DFT results

Q: What does hybrid DFT (HSE06) give for a (001) slab of intermetallic TiPtAu (around 8 Å in thickness, indices relative to the ordered structure's axes, outermost Au exchanged for Zn)?
A: The D(E) averaged from about 0.2 eV below to about 0.2 eV above EF is 0.408 states/eV per atom.

Q: What does DFT (PBEsol) give for the intermetallic FeZn2(110) surface (space group I4/mmm) (3.6 Å slab)?
A: The D(E) averaged from about 0.2 eV below to about 0.2 eV above EF is 0.425 states/eV per atom and the maximum spin magnetic moment on a single atom is 2.448 μB.

Task: estimate the DFT (PBEsol) result for the intermetallic VPdAu(110) surface (space group I4mm) (7.8 Å slab).
Answer: D(E) averaged from about 0.2 eV below to about 0.2 eV above EF 0.930 states/eV per atom, spin polarization near the Fermi level 21.01 % and maximum spin magnetic moment on a single atom 1.750 μB

Q: What does TM give for intermetallic Zr2PtGa2 (space group P4/mbm)?
A: The D(E) averaged from about 0.2 eV below to about 0.2 eV above EF is 0.366 states/eV per atom.

Task: estimate the vdW-DF3-opt1 result for Ti4InGeN2 (space group P-6m2).
Answer: D(E) averaged from about 0.2 eV below to about 0.2 eV above EF 0.552 states/eV per atom

Task: estimate the MS-PBEl result for a (001) film of Ta3Mo4 (about 11 Å thick ({100} on the underlying cubic axes), with Nb for the outermost Mo).
Answer: D(E) averaged from about 0.2 eV below to about 0.2 eV above EF 1.096 states/eV per atom

Q: What does DFT (PBEsol) give for the intermetallic Rh3Co7(110) surface (space group Amm2) (5.8 Å slab)?
A: The D(E) averaged from about 0.2 eV below to about 0.2 eV above EF is 1.124 states/eV per atom, the spin polarization near the Fermi level is -44.86 % and the maximum spin magnetic moment on a single atom is 2.020 μB.

Task: estimate the HISS result for the (100) facet of V4N3 (vanadium nitride) (space group I4/mmm) (10.1 Å slab).
Answer: D(E) averaged from about 0.2 eV below to about 0.2 eV above EF 0.313 states/eV per atom

Q: What does TASK give for the intermetallic SrMgZn2(11-20) surface (space group R-3m) (6.9 Å slab)?
A: The D(E) averaged from about 0.2 eV below to about 0.2 eV above EF is 0.608 states/eV per atom.

Task: estimate the DFT (r2SCAN) result for intermetallic MgIn3Sn2 (space group Cmmm).
Answer: D(E) averaged from about 0.2 eV below to about 0.2 eV above EF 0.421 states/eV per atom

Q: What does hybrid DFT (HSE06) give for the Nb(10-10) surface (space group P63/mmc) (4.7 Å slab)?
A: The D(E) averaged from about 0.2 eV below to about 0.2 eV above EF is 1.191 states/eV per atom.

Q: What does vdW-DF2 give for the (010) facet of TiSi (titanium silicide) (space group Cmcm) (4.7 Å slab)?
A: The D(E) averaged from about 0.2 eV below to about 0.2 eV above EF is 0.640 states/eV per atom.

Q: What does DFT (PBEsol) give for the intermetallic La3Ir2PtSn3(10-10) surface (space group P-62m) (19.4 Å slab)?
A: The D(E) averaged from about 0.2 eV below to about 0.2 eV above EF is 0.558 states/eV per atom.

Q: What does vdW-DF2 give for Nb2CSi (space group P63/mmc)?
A: The D(E) averaged from about 0.2 eV below to about 0.2 eV above EF is 0.360 states/eV per atom.

Q: What does mBEEF give for intermetallic Nb2VAu2 (space group I4/mmm)?
A: The D(E) averaged from about 0.2 eV below to about 0.2 eV above EF is 0.716 states/eV per atom.

Task: estimate the DFT (PBEsol) result for a (110) slab of intermetallic AuSn (t ≈ 15 Å, outermost Au atoms replaced with Pd).
Answer: D(E) averaged from about 0.2 eV below to about 0.2 eV above EF 0.465 states/eV per atom

Q: What does DFT (PBEsol) give for the (100) surface of Au8Zn2Sn (space group C2/m) (14.1 Å film)?
A: The D(E) averaged from about 0.2 eV below to about 0.2 eV above EF is 0.291 states/eV per atom.

Q: What does DFT (PBEsol) give for a (001) film of LiYbO2 (about 7 Å thick) (remark: 4f levels left out)?
A: The D(E) averaged from about 0.2 eV below to about 0.2 eV above EF is 2.120 states/eV per atom.

Q: What does hybrid DFT (HSE06) give for the intermetallic W4Mo3(001) surface (space group C2/m) (10.4 Å slab)?
A: The D(E) averaged from about 0.2 eV below to about 0.2 eV above EF is 0.614 states/eV per atom.

Task: estimate the mBEEF result for a (100) slab of Ta4WC5 (tantalum tungsten carbide) (around 14 Å thick, {211} surface in the parent cubic setting, substitutional Hf on the outermost Ta sites).
Answer: D(E) averaged from about 0.2 eV below to about 0.2 eV above EF 0.333 states/eV per atom

Q: What does DFT (PBEsol) give for the intermetallic MoCr(010) surface (space group Cmmm) (8.5 Å slab)?
A: The D(E) averaged from about 0.2 eV below to about 0.2 eV above EF is 1.074 states/eV per atom.

Q: What does hybrid DFT (HSE06) give for the (100) facet of BaAu2GaGe (barium gold gallium germanide) (space group P4/nmm) (4.6 Å slab) (remark: doubtful)?
A: The D(E) averaged from about 0.2 eV below to about 0.2 eV above EF is 0.331 states/eV per atom.

Q: What does WC give for the GeSi5C2(11-20) surface (space group P3m1) (8.4 Å slab)?
A: The D(E) averaged from about 0.2 eV below to about 0.2 eV above EF is 0.116 states/eV per atom.

Task: estimate the DFT (PBEsol) result for Pb8Te (lead telluride) (space group I4/mmm).
Answer: D(E) averaged from about 0.2 eV below to about 0.2 eV above EF 0.575 states/eV per atom, VRH shear modulus G 5.67 GPa, isotropic Young's modulus in the Voigt–Reuss–Hill (VRH) scheme 16.37 GPa, elastic modulus C11 65.90 GPa, elastic modulus C12 35.31 GPa and elastic modulus C13 42.65 GPa

Task: estimate the DFT (PBEsol) result for the (100) surface of SrAu2Sn2 (space group P4/nmm) (4.6 Å film) (remark: doubtful).
Answer: D(E) averaged from about 0.2 eV below to about 0.2 eV above EF 0.565 states/eV per atom

Q: What does DFT (PBEsol) give for a (100) slab of BaAg2GaGe (barium silver gallium germanide) (around 9 Å in thickness, indices relative to the ordered structure's axes, outermost Ag exchanged for Cu)?
A: The D(E) averaged from about 0.2 eV below to about 0.2 eV above EF is 0.467 states/eV per atom.

Q: What does HSEsol give for the intermetallic TaPd2(001) surface (space group I4/mmm) (16.7 Å slab)?
A: The D(E) averaged from about 0.2 eV below to about 0.2 eV above EF is 0.357 states/eV per atom.

Task: estimate the rMS-RPBEl result for the (100) facet of RuB (ruthenium boride) (space group I41md) (8.5 Å slab).
Answer: D(E) averaged from about 0.2 eV below to about 0.2 eV above EF 0.595 states/eV per atom

Task: estimate the DFT-LDA result for a (001) slab of intermetallic Mg2Zr2Zn (around 10 Å in thickness, indices relative to the ordered structure's axes, outermost Mg exchanged for Hg).
Answer: D(E) averaged from about 0.2 eV below to about 0.2 eV above EF 0.693 states/eV per atom

Q: What does DFT (r2SCAN) give for a (010) slab of intermetallic MoPt5 (t ≈ 12 Å, outermost Pt atoms replaced with Au)?
A: The D(E) averaged from about 0.2 eV below to about 0.2 eV above EF is 0.663 states/eV per atom.

Task: estimate the DFT (r2SCAN) result for Y6AlTe2 (yttrium aluminum telluride) (space group P-62m).
Answer: D(E) averaged from about 0.2 eV below to about 0.2 eV above EF 1.389 states/eV per atom

Q: What does hybrid DFT (HSE06) give for the intermetallic Ti5MoZn4(110) surface (space group P4/mmm) (6.7 Å slab)?
A: The D(E) averaged from about 0.2 eV below to about 0.2 eV above EF is 0.628 states/eV per atom.